{"compound": "NbSiC2(1 0 0) surface", "space_group": "#31", "system": "slab thickness = 4.8 Å", "method": "PET-OMat-S (machine-learned potential)", "surface energy [J/m2]": 1.87}
{"compound": "ordered HgS0.4Te0.6(1 0 0) surface", "space_group": "#119", "system": "slab thickness = 6.7 Å", "method": "LDA", "remark": "doubtful: the cell's symmetry or starting geometry may have kept it from a lower structure", "electron affinity [eV]": 4.97}
{"compound": "Nb-Cu compound NbCu2", "space_group": "#191", "system": "(11-20)-oriented surface, slab thickness = 8.5 Å", "method": "r2SCAN", "mean distance to the nearest neighbour [Å]": 2.498, "distance between the film's outermost nuclei [Å]": 6.473, "shortest distance between two atoms [Å]": 2.403}
{"compound": "AlB2-type niobium diboride", "space_group": "#191", "system": "rhenium-for-niobium substitution, 1/8 substitution", "method": "r2SCAN", "lattice constant a [Å]": 3.086, "lattice constant c [Å]": 3.325, "mean distance from the doped site to its 12 nearest neighbours [Å]": 2.429, "change in volume per atom [%]": -0.964}